DFT results

Compound	System	Functional	Remark	Result
tetragonal (P42/nmc) ZrO2 co-doped with 6.25 at.% Ba and 12.5 at.% Nb (cation basis)	stress-free, one quasi-random Zr26Nb4Ba2O64 cell	r²SCAN+rVV10	the tetragonal cell is distorted, and is tetragonal only on average	ECN of O 2.9; mean bond length of oxygen atoms 2.113 angstrom
Al/Mo co-doped orthorhombic Pbcn HfO2 with 6.25% Al and 3.12% Mo on the cation sites	stress-free, one quasi-random Hf29Al2MoO64 cell	r²SCAN+rVV10	-	ECN of O 2.8; mean bond length of oxygen atoms 2.057 angstrom
antipolar orthorhombic (Pbca) Hf0.5Zr0.5O2 with Zn on 3.12% of the cation sites and compensating vacancies on 1.56% of the O sites	clamped to the polar phase's (001) plane at 0% biaxial strain, in its own lowest orientation, one quasi-random Zr16Hf15ZnO63 cell	r²SCAN+rVV10	-	ECN of O 3.4; mean bond length of oxygen atoms 2.140 angstrom
Al/P co-doped orthorhombic Pbcn HfO2 with 9.38% Al and 9.38% P on the cation sites	stress-free, one quasi-random Hf26Al3P3O64 cell	r²SCAN+rVV10	-	ECN of O 2.6; mean bond length of oxygen atoms 1.985 angstrom
tetragonal (P42/nmc) HfO2 with Ca on 3.12% of the cation sites and W on 3.12% of the cation sites	stress-free, one quasi-random Hf30CaWO64 cell	r²SCAN+rVV10	-	ECN of O 3.2; mean bond length of oxygen atoms 2.122 angstrom
antipolar orthorhombic (Pbca) HfO2 with Y on 9.38% of the cation sites and V on 9.38% of the cation sites	stress-free, one quasi-random Hf26Y3V3O64 cell	r²SCAN+rVV10	-	ECN of O 3.3; mean bond length of oxygen atoms 2.102 angstrom
tetragonal (P42/nmc) Hf0.5Zr0.5O2 with Sc on 6.25% of the cation sites and H on 3.12% of the anion sites	stress-free, one quasi-random Hf15Zr15Sc2O62H2 cell	r²SCAN+rVV10	-	ECN of O 3.4; mean bond length of oxygen atoms 2.145 angstrom; ECN of H 2.5; mean bond length of hydrogen atoms 2.097 angstrom
antipolar orthorhombic Pbca HfO2 with cation fractions of 3.12% yttrium and 3.12% phosphorus	stress-free, one quasi-random Hf30YPO64 cell	r²SCAN+rVV10	-	ECN of O 3.2; mean bond length of oxygen atoms 2.093 angstrom
non-polar orthorhombic (Pbcn) HfO2 with Sc on 3.12% of the cation sites and V on 3.12% of the cation sites	stress-free, one quasi-random Hf30ScVO64 cell	r²SCAN+rVV10	-	ECN of O 2.9; mean bond length of oxygen atoms 2.065 angstrom
La-substituted polar orthorhombic Hf0.25Zr0.75O2 with La on 6.25% of cation sites and 1.56% of the O sites vacant to compensate it	stress-free, one quasi-random Zr23Hf7La2O63 cell	r²SCAN+rVV10	-	ECN of O 3.3; mean bond length of oxygen atoms 2.145 angstrom
HfO2 with the monoclinic P21/c structure and dual cation substitution by Sr (3.12%) and Ta (6.25%)	stress-free, one quasi-random Hf29Ta2SrO64 cell	r²SCAN+rVV10	-	ECN of O 3.4; mean bond length of oxygen atoms 2.123 angstrom
polar orthorhombic (Pca21) Hf0.5Zr0.5O2 with Tm on 12.5% of the cation sites and compensating vacancies on 3.12% of the O sites	stress-free, one quasi-random Hf14Zr14Tm4O62 cell	r²SCAN+rVV10	-	ECN of O 3.4; mean bond length of oxygen atoms 2.143 angstrom
tetragonal (P42/nmc) HfO2 co-doped with 9.38 at.% Sc and 9.38 at.% V (cation basis)	stress-free, one quasi-random Hf26Sc3V3O64 cell	r²SCAN+rVV10	the tetragonal cell is distorted, and is tetragonal only on average	ECN of O 2.9; mean bond length of oxygen atoms 2.054 angstrom